Simulation summary

Crystal; System; Method; Remark; Defect level (-3/-4) above E_V of 4H-SiC [eV]
C vacancy near the interface of SiO2 on 4H-SiC(11-20); 0.8 Å into the 4H-SiC from interface 2, at a site bonded to 1 O + 3 Si; TASK; "one site in one model; not converged with the cell's size; a charge may be bound only by the small cell; an unsure charge correction; the same calculation in HSE06 missed its lab check"; 2.87